Computed values

anti-aligned ZrSe2 bilayer with a lateral offset midway between those of AbC AcB and AbC BaC stacking, under a vertical pressure of 8 GPa, sites lettered from the bottom, anions in capitals
functional: optB86b-vdW
remark: not checked against measurements; sensitive to the choice of valence shells
energy (enthalpy) change on going from AbC AcB to this stacking: 59.45 meV per unit cell
spacing of the atomic planes bounding the van der Waals gap: 2.609 angstrom